Calculated properties

LDA run on stishovite (SiO2) (P42/mnm), N substituting for O, 1 in 16 finished: net magnetic moment of the simulation cell (spin only) = 1 μ_B, maximum site-projected spin moment = 0.526 μ_B
GGA-PBE run on Al3GaO6 (R3), Sn_Al center (site 2 of 3), 16.7% Sn-doped (remark: doubtful) finished: net magnetic moment of the simulation cell (spin only) = 0.440 μ_B, maximum site-projected spin moment = 0.071 μ_B
GGA-PBEsol run on In3As2Sb(100) slab (I-4m2), t_film = 8.9 Å finished: mean distance to the closest neighbouring atom = 2.655 Å, distance between the top and bottom atomic planes of the slab = 7.292 Å, minimum nearest-neighbour distance = 2.600 Å
r²SCAN run on Co2HfSi2 (I4/mmm), (100) surface, 5.5 Å film finished: E_vac − EF = 4.6 eV
GGA-PBEsol run on α-PtO2 (P-3m1), two-dimensional crystal, number of layers: 1 finished: CBM depth below vacuum = 5.3 eV
LDA run on MoTiLa2N4 (P-6m2), S_N center (next to 3 La, 1 N and 3 Ti), on 1 of 16 sublattice sites finished: N(E) within ~0.4 eV of EF = 0.300 states/eV per atom
PET-OMat-S (machine-learned potential) run on SrZn2Sb2 (P-3m1), (10-11) surface, 13.8 Å film finished: γ_surf = 0.4 J/m^2
PBE+D3 run on GaInPSb(11-20) slab (R3m), t_film = 8.5 Å finished: VBM depth below vacuum = 4.9 eV